Simulation summary

LaCl3 (P-3), Se substituting for Cl, 1 in 18
functional: WC
total spin moment ms of the cell: 1 μB
largest local spin magnetic moment μ_spin: 0.757 μB

BaF6Li2Sr (P4/mmm), point defect Cd(Li), doped with 25% cadmium
functional: DFT-LDA
remark: doubtful
total spin moment ms of the cell: 0.375 μB
largest local spin magnetic moment μ_spin: 0.184 μB

cubic BaF2 (Fm-3m), neutral F vacancy, 24-atom cell
functional: DFT (PBEsol)
remark: doubtful
total spin moment ms of the cell: 1 μB

Bi2S3Sb2Te3, point defect Pb(Sb) (6-fold site) in a sheet, substituted fraction x = 1/4
functional: WC
remark: doubtful: the moment doesn't fit the electron count, so bands are partly filled on this k-mesh
total spin moment ms of the cell: 0.775 μB
largest local spin magnetic moment μ_spin: 0.128 μB

BaWO4 (C2/c), Cl substituting for O, 1 in 16
functional: rSCAN
total spin moment ms of the cell: 1 μB
largest local spin magnetic moment μ_spin: 0.767 μB

MnSe (R-3m), point defect Al(Mn), substituted fraction x = 1/14
functional: PBE+U
remark: doubtful: the moment doesn't fit the electron count, so bands are partly filled on this k-mesh
total spin moment ms of the cell: 4.446 μB
largest local spin magnetic moment μ_spin: 4.540 μB

Cd2Te5Zn3 (I-4m2), point defect I(Te) (site 2 of 3), doped with 20% iodine
functional: HSE06+D3(BJ)
remark: doubtful
total spin moment ms of the cell: 0.023 μB
largest local spin magnetic moment μ_spin: 0.009 μB

BrCd2Cl3 (P3m1), point defect O(Br), substituted fraction x = 1/4
functional: r²SCAN+D3(BJ)
total spin moment ms of the cell: 1 μB
largest local spin magnetic moment μ_spin: 0.855 μB